Simulation summary

Crystal	System	Method	Remark	Average initial-state O 1s core-level binding energy shift relative to the same atoms in the defect-free structure [eV]
a-InGaZnO₄ obtained at a quenching rate of 270 K ps⁻¹	11 non-hydroxyl O atoms (those within 4 Å of the defect) at interstitial H (charge -1; as a hydroxyl; nearest metals Ga at 2.5 Å, Ga at 2.6 Å, Zn at 2.6 Å, Ga at 2.8 Å and Zn at 2.9 Å)	r²SCAN	not checked against measurements; a learned potential made the glass; it may ionize in a larger cell; metals trap two of the electrons, and in HSE06 such forms are almost never as stable as charge +1; without the cell's charged background, about 0.2 eV higher per unit of positive charge	0.08